Calculated properties

Q: What does r2SCAN give for an O atom (bonded to 3 In; 3.38 Å from the defect) at an O vacancy (charge 0; the missing O was bonded to 3 In; nearest metals In at 1.5 Å, In at 2.3 Å, In at 2.8 Å, In at 3.8 Å and In at 3.9 Å) in amorphous In-Ga-Zn-O (In:Ga:Zn = 4:1:1) (remark: such values missed their lab check; a learned potential made the glass; includes a lasting rearrangement of the glass)?
A: The quadrupole coupling C_Q of ¹⁷O is 2.17 MHz and the field-gradient asymmetry η is 0.83.

Q: What does r2SCAN give for Nb (niobium metal) (space group Im-3m) (fully relaxed (112)[11-1] shear deformation) (remark: the structure may change to another form before the highest stress)?
A: The strain normal to the plane (at 4.4% shear strain) is 1.7 %, the strain normal to the plane (at 5.2% shear strain) is 2.0 %, the strain normal to the plane (at 6.1% shear strain) is 2.2 %, the strain normal to the plane (at 7% shear strain) is 2.9 %, the strain normal to the plane (at 7.9% shear strain) is 3.1 % and the strain normal to the plane (at 8.3% shear strain) is 3.2 %.

Task: estimate the r2SCAN result for an O atom (bonded to 1 Ga and 3 Zn; 3.20 Å from the defect) at an O vacancy holding two H (charge +2; as one H on metal and a hydroxyl; the missing O was bonded to 1 Ga and 2 Zn; nearest metals Ga at 1.7 Å, Zn at 2.1 Å, Zn at 2.1 Å, Zn at 2.9 Å and Zn at 3.8 Å) in amorphous Ga-Zn oxide (Ga:Zn = 1:1) (remark: such values missed their lab check; a learned potential made the glass).
Answer: quadrupole coupling C_Q of ¹⁷O 1.39 MHz and field-gradient asymmetry η 0.62

Q: What does r²SCAN+rVV10 give for the band of the Si-O stretch of OH bonded to Ru and Si (mixed with the Si-O stretch of OH bonded to Si; one mode per cell) at the reacting site before the step O-H* + O-Ru(C5H5)* → (O)2Ru* + CpH (earlier: RuCp2 binds at O-H and loses Cp as CpH) on amorphous SiO2 surface with 4.1 OH groups per nm² (simulation cell of 1.5 nm²) (remark: not checked against measurements; one small patch, and a learned potential made the glass)?
A: The infrared intensity (per cell, field normal to the surface) is 15 km/mol.

Task: estimate the LAK on r²SCAN geometries result for Zn2SnO4 (P4122) with Ce/(Ce+Zn) = 3.12% (7.7×10²⁰ cm⁻³) (dopants: neutral and periodic, site neighbors: 4 O, lattice: undoped r2SCAN, SOC: off) (remark: the same calculation in HSE06 missed its lab check; the relaxation didn't fully converge).
Answer: rise of the absorption edge (undoped host with as many electrons in rigid bands) 0.942 eV, optical effective mass (undoped host with as many electrons in rigid bands) 0.400 m_e and unscreened plasma energy (undoped host with as many electrons in rigid bands) 1.63 eV

Task: estimate the PBEsol result for Co at the Σ9 (221)[1-10] symmetric tilt grain boundary in fcc Ir (taking the place of iridium atoms, 4.51 solute atoms per square nanometre).
Answer: magnetic moment of the Co solute 1.61 μB

Q: What does LDA on r²SCAN+rVV10 geometries give for a shorted capacitor of wurtzite Al0.67Sc0.33N (0001) on Mo(110) and under Ti-ended TiN(111) (8 cation planes thick, ordered alloy with zigzag chains of the rarer cation, bcc Mo and rock-salt TiN strained to fit the film, abrupt single-domain model, polarized away from the top interface) (remark: the same calculation in HSE06 missed its lab check; the top electrode is strained by up to 5.6%)?
A: The electron barrier (interface that the polarization points away from) is 0.48 eV, the electron barrier (interface that the polarization points toward) is 1.14 eV, the hole barrier (interface that the polarization points away from) is 2.34 eV and the hole barrier (interface that the polarization points toward) is 1.69 eV.

Q: What does LAK on r²SCAN geometries give for an In atom (bonded to 5 O and 1 H; to 6 O without the defect; 2.21 Å from the defect) at an O vacancy holding one H (charge +1; as H on metal; the missing O was bonded to 4 In; nearest metals In at 2.2 Å, In at 2.4 Å, In at 2.6 Å, In at 2.7 Å and Ga at 2.9 Å) in amorphous InGaO_x (In/Ga = 3/1) (remark: such values missed their lab check, which had only other elements; a learned potential made the glass)?
A: The quadrupole coupling C_Q of ¹¹⁵In is -267 MHz.

Task: estimate the PBEsol ΔSCF on r²SCAN+rVV10 geometries result for a surface Ru atom (bonded to 9 Ru, and to O of the adsorbate; 1.2 Å below the adsorbate-free surface's top heavy atom) beside intact adsorbed (3-aminopropyl)triethoxysilane on Ru(0001) with a quarter monolayer of atomic oxygen adsorbed at hcp hollows in a (2×2) arrangement (surface coverage 0.57 nm⁻²) (remark: its lab check passed, but had no case like this).
Answer: core-level Ru 3d5/2 binding energy (from the Fermi level, calibrated to one measured line) 279.65 eV and core-level Ru 3d5/2 binding-energy shift (relative to the substrate's own line) -0.35 eV

Task: estimate the r2SCAN result for an In atom (bonded to 6 O; 3.61 Å from the defect) at interstitial H (charge -1; as a hydroxyl; nearest metals Zn at 2.5 Å, Zn at 2.7 Å, In at 2.8 Å, In at 2.8 Å and In at 3.0 Å) in amorphous InZnO_x (In/Zn = 1/1) (remark: not checked against measurements; a learned potential made the glass; it may ionize in a larger cell; metals trap two of the electrons, and in HSE06 such forms are almost never as stable as charge +1; without the cell's charged background, about 0.2 eV higher per unit of positive charge; with the core hole its sign may differ).
Answer: initial-state In 1s binding-energy shift (relative to its element's mean in the defect-free film) -0.04 eV and initial-state In 1s binding-energy shift (relative to the same atom without the defect) 0.06 eV

Q: What does rev-vdW-DF2 give for atomic C on the Si-terminated MnP-type RhSi(011) surface (axes b < a < c, 1.3 C atoms/nm², most stable site)?
A: The vibrational frequency of C in the fixed host (lowest of three modes) is 292 cm⁻¹, the vibrational frequency of C in the fixed host (middle of three modes) is 480 cm⁻¹ and the vibrational frequency of C in the fixed host (highest of three modes) is 774 cm⁻¹.

Q: What does binary-encounter-Bethe (BEB) theory on Hartree-Fock orbitals with an ωB97M-V threshold give for gaseous Zn(allyl) (name: (allyl)zinc) (remark: this method missed its lab check)?
A: The peak total electron-impact ionization cross section is 11.0 Å².

Task: estimate the optB88-vdW//rev-vdW-DF2 result for the reaction Si2Cl6* → SiCl2SiCl3* + Cl* on Si-terminated CoSi2(111) precovered with 16.1 Si per nm² (1.12 nm² cell) (remark: the same calculation in rev-vdW-DF2 missed its lab check on clean surfaces' barriers).
Answer: activation barrier from the adsorbed reactant 0.76 eV, energy of the transition state relative to the gas-phase reactant 0.13 eV and energy of the transition state less that on the clean surface, both relative to the gas -0.15 eV

Task: estimate the LAK on r²SCAN geometries result for an O atom (neighbours In at 2.08 Å (which has 5 O), In at 2.16 Å (6 O), In at 2.20 Å (4 O), In at 2.24 Å (5 O); 2.52 Å from the defect) at interstitial H (charge -1; as H on metal; nearest metals In at 1.9 Å, In at 2.0 Å, In at 2.9 Å, In at 3.3 Å and In at 3.4 Å) in amorphous In2O3 (remark: such values missed their lab check; a learned potential made the glass; the structure isn't a minimum in HSE06; usually not the lowest form at this charge).
Answer: quadrupole coupling C_Q of ¹⁷O 1.42 MHz and field-gradient asymmetry η 0.65

Q: What does HSE06-D3(BJ)//r²SCAN+rVV10 with a CCSD(T) cluster correction give for the reaction C3H7* → H* + C3H6(g) (β-hydride elimination; the group's β H atom goes to the Ge atom that bore the alkyl) at the two atoms of one dimer (Ge-C3H7 and Ge-H) on H-terminated Ge(001)-(2×1) except at the reaction site (surface supercell of 2.56 nm²) (remark: not checked against measurements)?
A: The activation barrier is 3.62 eV and the reverse barrier (from the adsorbed products) is 2.44 eV.

Task: estimate the r2SCAN result for the Zn-F pair (Zn on Cu's site and F on Cu's site) in Cu (space group Fm-3m) (108-site supercell, 2.35 Å apart, on lattice sites 2.53 Å apart, sharing 3 host neighbours).
Answer: change in the relaxation volume on pairing 0.0 Å³, largest displacement of a host atom 0.09 Å, Bader charge of Zn 0.38 e, shortest Zn-Cu distance 2.53 Å, displacement of Zn off the lattice site 0.01 Å and Bader charge of F -0.76 e

Task: estimate the r²SCAN+rVV10 result for the etch step CH3Cl(g) → CH3 (on 3 Ni) + Cl (on 3 Ni) (CH3Cl breaking its C-Cl bond) on clean (111) surface of nickel (cell area 0.83 nm²).
Answer: zero-point correction to the activation barrier (from the adsorbed state) -0.10 eV, zero-point correction to the transition-state energy (relative to the separated reactants) -0.07 eV, zero-point correction to the adsorption energy before reaction 0.03 eV and zero-point correction to the reaction energy (from the separated reactants to the product) -0.08 eV

Task: estimate the HSE06 result for Mn replacing In in InAlP2 (space group P-4m2) (remark: this method missed its lab check).
Answer: highest stable charge 0.00 e and lowest stable charge -1 e

Q: What does r²SCAN+rVV10 on rescaled r²SCAN geometries give for the V_Ti–I complex in Ti2N (dititanium nitride) (space group P42/mnm) (8 Ti and 2 N around the I atom, N of the host moved out of lattice position) (remark: not checked against measurements; the lowest interstitial has a host atom off its site, which may take a high barrier to reach; in the undisturbed crystal it would dissolve less, bind to vacancies more strongly and perhaps move faster; the small cell strains the interstitial, raising its energy)?
A: The binding energy of interstitial I to the vacancy (positive if they attract, without zero-point energy) is 5.54 eV and the binding energy of interstitial I to the vacancy (positive if they attract, with zero-point energy from r2SCAN) is 5.55 eV.

Q: What does r2SCAN give for a Zn atom (bonded to 5 O; 3.77 Å from the defect) at interstitial H (charge +1; as a hydroxyl; nearest metals Zn at 2.5 Å, In at 2.5 Å, In at 2.8 Å, In at 2.9 Å and Ga at 2.9 Å) in amorphous In-Ga-Zn oxide (In:Ga:Zn = 3:1:2) (remark: such values missed their lab check; a learned potential made the glass)?
A: The quadrupole coupling C_Q of ⁶⁷Zn is 27.4 MHz and the field-gradient asymmetry η is 0.71.

Task: estimate the r²SCAN ΔSCF result for a random atom in amorphous In-Ga-Zn-O (In:Ga:Zn = 3:1:1) (undefected) (remark: not checked against measurements; a learned potential made the glass).
Answer: core-level Zn 2p binding-energy shift (relative to its element's mean in the defect-free film, lowest of 16 sites) -0.31 eV, core-level Zn 2p binding-energy shift (relative to its element's mean in the defect-free film, highest of 16 sites) 0.85 eV, scatter (1σ) of the core-level Zn 2p binding-energy shift (over 16 sites) 0.32 eV, core-level Zn 2p binding-energy shift (relative to its element's mean in the defect-free film, mean over the 9 sites where it's bonded to 4 O) 0.02 eV and core-level Zn 2p binding-energy shift (relative to its element's mean in the defect-free film, mean over the 5 sites where it's bonded to 5 O) -0.01 eV

Task: estimate the LDA on r²SCAN+rVV10 geometries result for a shorted capacitor of polar (Pca21) Hf0.5Zr0.5O2 (001) between W(110) electrodes (8 cation planes thick, ordered alloy, bcc W strained to fit the film, abrupt single-domain model, polarization counted from cubic fluorite, with 1/6 O removed for each outermost cation at its top interface, polarized away from the top interface) (remark: not checked against measurements).
Answer: out-of-plane electric field in the film (negative if it opposes the polarization) 2.8 MV/cm

Task: estimate the PBEsol on r²SCAN geometries result for vacancy-mediated La diffusion in Ti2AlN (space group P63/mmc) (Al-site substitutional–vacancy pair, vacancy also on the Al site) (remark: not checked against measurements; activation energies built on it missed their lab check).
Answer: migration barrier (within the (001) plane) 1.17 eV and top of the highest hop in which the guest moves (above the lowest guest-vacancy pair) 1.17 eV

Q: What does HSE06 on r²SCAN geometries give for a Ga atom (bonded to 4 O; 3.90 Å from the defect) at an O vacancy with one H 2.6 Å away (charge -1; as H on metal; the missing O was bonded to 4 Ga; the metals nearest to the vacant site are Ga at 1.5 Å, Ga at 1.8 Å, Ga at 2.3 Å, Ga at 2.3 Å and Ga at 3.3 Å) in amorphous Ga2O3 (remark: such values missed their lab check; a learned potential made the glass; metals trap two of the electrons)?
A: The quadrupole coupling C_Q of ⁷¹Ga is -20.9 MHz.

Q: What does rev-vdW-DF2 on r²SCAN+rVV10 geometries give for the reaction Zn-O + NH3 → Zn-NH2 + H-O of one molecule with one Zn-O bond in a-ZnSnO3 (one typical site, d(Zn–O) = 2.1 Å, ∠Zn–O–X = 89°, 107° and 148° to this bond, attacked Zn coordination 6 O, leaving O coordination 3 Zn + 1 Sn) (remark: barely checked against measurements; a learned potential made the glass; other bonds change too; probably about 0.2 eV too low, to judge by coupled cluster on molecules; the search is unsure in glasses with a metal; includes the molecule's move from another atom, where it may react more easily)?
A: The activation barrier (from the molecule's lowest state beside the bond) is 0.54 eV.

Q: What does r²SCAN+rVV10 give for polar o-Hf0.5Zr0.5O2 with 6.25% of the cations replaced by Sn (biaxially strained (0%) (001) film, single Hf15Zr15Sn2O64 SQS, coherent polarization reversal, O-crossing path through Pbcm (cation planes traversed))?
A: The mean travel of the anions relative to the cations is 0.706 Å and the effective charge of an anion over its travel is -2.04 e.

Q: What does TASK give for a regular Si–Si bond with an extra H near the interface of SiO2 on Si0.25Ge0.75(001) at its own relaxed lattice constant (0.7 Å from interface 2 on the Si0.25Ge0.75 side) (remark: one site in one model; shallow levels aren't counted; the passivant doesn't stay bonded at the defect; the defect moves or rebonds away from this site; its rebonding leaves an atom further out short of a bond)?
A: The stable charge with the Fermi level at the VBM of Si0.25Ge0.75 is 1 e and the stable charge with the Fermi level at the CBM of Si0.25Ge0.75 is -1 e.

Q: What does r²SCAN-D4//ωB97X-D3(BJ) give for the gas-phase ligand-exchange reaction GeH3CH3 + Al(CH3)3 → GeH2(CH3)2 + AlH(CH3)2 (remark: not checked against measurements)?
A: The reaction enthalpy at 298 K is 16.8 kJ/mol.

Task: estimate the ωB97X-D3(BJ) result for the transition state of the gas-phase abstraction Rh(EtCp)(CO)2 + NH2 → Rh(cyclo[C(CH2CH2)CHCHCHCH])(CO)2 + NH3 (on the S = 1/2 spin surface).
Answer: C-H distance (breaking bond) 1.31 Å, C-H Mayer bond order (breaking bond) 0.57, N-H distance (forming bond) 1.29 Å and N-H Mayer bond order (forming bond) 0.52

Q: What does TASK on r²SCAN+rVV10 geometries give for 2H-MoSe2:Sb (P63/mmc, 6.25% Se-site substitution, [Sb] = 2.0×10²¹ cm⁻³) (layered bulk crystal, periodic neutral dopants, pristine r2SCAN+rVV10 cell, no SOC) (remark: not checked against measurements)?
A: The Fermi level below the valence band edge (undoped host with as many holes in rigid bands) is 0.478 eV and the density of states at the Fermi level (undoped host with as many holes in rigid bands) is 1.4e+22 per eV per cm³.

Q: What does HSE06 give for Ca replacing Ga adjacent to Sc replacing Ga in GaN (gallium(III) nitride) (charge 0, spin 1/2, about C1 symmetry, nucleus: Ga with 4 N at 1.93 to 1.95 Å, 3.36 Å from the atom with the most spin) (remark: the isotropic part lacks core polarization)?
A: The isotropic ⁶⁹Ga hyperfine coupling a is -10.7 MHz and the axial ⁶⁹Ga hyperfine coupling b (A∥ = a + 2b) is 0.54 MHz.

Task: estimate the rev-vdW-DF2 result for CO-covered Rh(100) (A = 1.16 nm²) (remark: a forced packing, past saturation; lies above a mixture of thinner and denser layers in rev-vdW-DF2).
Answer: work function (14.6 per nm²) 7.00 eV and mean Bader charge per adsorbate (14.6 per nm²) -0.13 e